First-principles data

compound & space group & system & functional & lowest static mode wavenumber in the superlattice at room temperature from SCPH using a machine-learned force field [cm-1] & lowest cell-doubling ω$_{static}$ (SCPH, 300 K, MLIP) [cm-1] & SCPH anharmonicity score at room temperature computed with a machine-learned interatomic potential & vibrational contribution to the free energy at room temperature by SCPH with a machine-learned force field (MLFF) [meV per atom] & dynamical stabilization temperature (SCPH, machine-learned potential) [K] \\
\hline
hexagonal Cs$_{2}$NaBi & #194 & temperature: 300 & PET-OMAD, anharmonic (SCPH) (on a structure that the potential relaxed and DFT didn't) & 15 & 15 & 0.32 & -99.7 & 0.0 \\